compound, space group, theory, Fe–Fe nearest-neighbor distance [angstrom], closest Fe–In contact distance [angstrom], closest Y–Fe contact distance [angstrom]
YFe4In, "F-43m, No. 216", DFT (r2SCAN), 2.56, 3.01, 3.01